{"compound": "gas-phase abstraction Pt(acac)2 + H → Pt(CH3C(O)CHC(CH2)O)(acac) + H2", "system": "acac: acetylacetonate", "method": "ωB97M-V//ωB97X-D3(BJ)", "remark": "this method missed its lab check on transition metals' reaction enthalpies", "ΔHr(T = 298 K) [kJ mol⁻¹]": -35.8, "Gibbs free energy of the products relative to the reactants at 100 °C and 1 bar [kJ mol⁻¹]": -45.1, "Gibbs free energy of the products relative to the reactants at 200 °C and 1 bar [kJ mol⁻¹]": -48.2, "Gibbs free energy of the products relative to the reactants at 300 °C and 1 bar [kJ mol⁻¹]": -51.3, "Gibbs free energy of the products relative to the reactants at 400 °C and 1 bar [kJ mol⁻¹]": -54.6}
{"compound": "the gas-phase reaction Ru(dmbd)(CO)2 + C6H5OH → RuH(OC6H5)(dmbd)(CO)2", "system": "second reactant: a molecular model of a phenolic hydroxyl; surface modeled: an oxidised carbon mask, or a resist; dmbd: 2,3-dimethylbutadiene", "method": "PW6B95-D3(BJ)//ωB97X-D3(BJ) (ωB97X-V for some structures)", "remark": "not checked against measurements", "ΔHr(T = 298 K) [kJ mol⁻¹]": 0.1}
{"compound": "gas-phase reaction Si(CH3)3(OCH3) + SiH3OH → Si(CH3)3(OSiH3) + CH3OH", "system": "second reactant: a molecular model of a lone silanol, in its smallest model; surface modeled: silica", "method": "r2SCAN-D4//ωB97X-D3(BJ)", "remark": "not checked against measurements", "ΔHr(T = 298 K) [kJ mol⁻¹]": -18.0}
{"compound": "the gas-phase reaction Si(NHEt)(NMe2)3 → Si(NH2)(NMe2)3 + C2H4", "method": "CCSD(T)//PBE0-D3(BJ)", "remark": "not checked against measurements", "298 K reaction enthalpy [kJ mol⁻¹]": 65.6}
{"compound": "gas-phase reaction CH2NH → CHNH + H", "method": "CCSD(T)//PBE0-D3(BJ)", "remark": "not checked against measurements", "ΔHr(T = 298 K) [kJ mol⁻¹]": 401.3}
{"compound": "gas-phase reaction Al(OtBu)3 → Al(OH)(OtBu)2 + Me2C=CH2", "method": "ωB97M(2)//PBE0-D3(BJ)", "remark": "not checked against measurements", "298 K reaction enthalpy [kJ mol⁻¹]": 64.0}
{"compound": "gas-phase oxidative addition Mo(CH2CHCH2)Cp(CO) + HI → MoH(CH2CHCH2)CpI(CO)", "method": "PW6B95-D3(BJ)//ωB97X-D3(BJ)", "remark": "the same calculation in ωB97M-V missed its lab check on transition metals' reaction enthalpies", "ΔHr(T = 298 K) [kJ mol⁻¹]": -134.5}
{"compound": "gas-phase oxidative addition IrCp(CO) + HI → IrHCpI(CO)", "method": "PBE0-D3(BJ)//ωB97X-D3(BJ)", "remark": "the same calculation in ωB97M-V missed its lab check on transition metals' reaction enthalpies; strong spin-orbit coupling is left out", "ΔHr(T = 298 K) [kJ mol⁻¹]": -286.0}
{"compound": "gas-phase reaction NiBr2 + NH3 → NiBr(NH2) + HBr", "method": "PBE0-D3(BJ)", "remark": "not checked against measurements", "298 K reaction enthalpy [kJ mol⁻¹]": 96.7, "reaction entropy at 298 K and 1 bar [J/(mol K)]": 16}
{"compound": "the gas-phase reaction SiH(NMe2)3 + H2O → Si(NMe2)3(OH) + H2", "method": "PBE0-D3(BJ)", "298 K reaction enthalpy [kJ mol⁻¹]": -95.5, "reaction entropy at 298 K and 1 bar [J/(mol K)]": -27}
{"compound": "the gas-phase insertion MoH2Cp2 + SiH2 → MoH(SiH3)Cp2", "method": "PW6B95-D3(BJ)//ωB97X-D3(BJ)", "remark": "the same calculation in ωB97M-V missed its lab check on transition metals' reaction enthalpies", "ΔHr(T = 298 K) [kJ mol⁻¹]": -276.7}
{"compound": "gas-phase reaction AlBr2I → AlBrI + Br", "method": "ωB97M-V//PBE0-D3(BJ)", "remark": "not checked against measurements", "ΔHr(T = 298 K) [kJ mol⁻¹]": 399.0}
{"compound": "gas-phase reaction InMe2(nPr) → InHMe2 + propene", "method": "r2SCAN-D4//PBE0-D3(BJ)", "remark": "not checked against measurements", "298 K reaction enthalpy [kJ mol⁻¹]": 92.0}
{"compound": "gas-phase reaction Si(CH3)3(OCH3) + Si(NH2)4 → Si(CH3)3(NH2) + Si(NH2)3(OCH3)", "system": "second reactant: a molecular model of an amino group; surface modeled: silicon nitride", "method": "PBE0-D3(BJ)//ωB97X-D3(BJ)", "remark": "not checked against measurements", "ΔHr(T = 298 K) [kJ mol⁻¹]": 2.8}
{"compound": "gas-phase reaction ZnF2 → ZnF + F", "method": "r2SCAN-D4//PBE0-D3(BJ)", "ΔHr(T = 298 K) [kJ mol⁻¹]": 494.9}
{"compound": "gas-phase reaction HMe-amd → CH3NHC(CH3)N + CH3", "system": "HMe-amd: N,N'-dimethylacetamidine", "method": "CCSD(T)//PBE0-D3(BJ)", "ΔHr(T = 298 K) [kJ mol⁻¹]": 317.9}